Computed values

At the HSE level, neutral Mg_Ni in Mg3Ni2Ga in Fd-3m (24-atom simulation cell) shows a density of states within about 0.4 eV of the Fermi level of 0.325 states/eV per atom.

At the r2SCAN+rVV10 level, neutral V_Ti in TiTaCo2Al4 in Pmm2 (32-atom simulation cell) shows a density of states within about 0.4 eV of the Fermi level of 0.552 states/eV per atom.

According to BEEF-vdW, La2PoTe in P4/mmm has a computed band gap of 0.00 eV.

At the GGA-PBEsol level, a (101)-oriented surface of Mn3B2 in P4/mbm (slab thickness = 3.8 Å) (remark: doubtful) shows a mean distance to the nearest neighbour of 1.971 Å, a distance between the film's outermost nuclei of 3.231 Å and a shortest distance between two atoms of 1.765 Å.